Compound	Case	Theory	Remark	²H quadrupolar coupling constant (C_Q) [MHz]	Quadrupole asymmetry parameter η
low-density non-crystalline InGaZnO4 (mass density 5.24 g/cm³)	H atom (neighbours Ga at 1.65 Å (which has 4 O), In at 1.96 Å (5 O); nearest O at 2.48 and 2.50 Å) at interstitial H (charge -1; as H on metal; nearest metals Ga at 1.6 Å, In at 2.0 Å, Ga at 2.9 Å, Ga at 3.1 Å and Ga at 3.1 Å)	LAK on r2SCAN geometries	such values missed their lab check, which had only other elements; a learned potential made the glass; usually not the lowest form at this charge	0.083	0.10